crystal, space group, case, theory, remark, result
rhombohedral AgCu2Al4, R-3m, -, HSE06, -, mean density of states in a window of roughly ±0.2 eV centred on EF 0.294 states/eV per atom
rhombohedral K4CuP2, R-3m, -, PET-OMat-S (machine-learned potential), -, shear modulus (VRH average) 8.40 GPa; Hill Young's modulus EH 21.66 GPa; elastic stiffness constant C11 29.77 GPa; elastic stiffness constant C12 11.54 GPa; elastic stiffness constant C13 8.31 GPa; elastic stiffness constant C33 38.67 GPa
C4Cl3CoO4Ge, R3, -, PET-OMat-S+D3(BJ) (machine-learned potential), without LO-TO splitting, top zone-centre optical mode 2123 cm-1
tetragonal Mg2CdHgTe4, I-4, "+3% biaxial strain in (001), no Poisson relaxation", PET-OMat-S (machine-learned potential), -, strain energy 13.58 meV per atom; mean biaxial stress (tension positive) 1.903 GPa
triclinic C2H6P10S2, P-1, -, HSE06+D3(BJ), -, formation energy from the elements 0.16 eV/atom
trigonal CsMoSeO6, P312, -, MACE-MPA-0 (machine-learned potential), -, B0 38 GPa
monoclinic MgGa2Se2S2, C2, -, PBEsol, -, formation energy from the elements -0.82 eV/atom
BeMnO2, I-42d, on the lattice of BeCdO2, RS-DDH, -, largest atomic spin magnetic moment 4.546 μ_B
hexagonal Ba2CuAgSb2, P-6m2, -, PBEsol, -, calculated electronic band gap 0.00 eV
tetragonal K2LiScBr6, P4/mbm, -, mTASK, -, conduction-band effective mass 0.83 m₀
trigonal In2Al4As5P, P3m1, at the lattice parameters of Ga2Al4As5P, SevenNet-l3i5 (machine-learned potential), -, B0 82 GPa
rhombohedral FeNi2Au, R-3m, +1.5% (0001) biaxial strain, PBEsol+DMFT, -, calculated electronic band gap 0.00 eV
tetragonal CaMnAsH, P4/nmm, 10 GPa, PBEsol, -, volumetric strain -10.92 %
InAl3AsSb3, R3m, -, PBEsol, -, formation energy from the elements -0.15 eV/atom
tetragonal CaAl2Te4, I422, +1% (110) biaxial strain, r2SCAN, -, conduction-band effective mass 0.31 m₀
cubic TiMn4Mo, F-43m, -, LDA, doubtful: it includes the strain energy of another functional's geometry, formation energy from the elements -0.18 eV/atom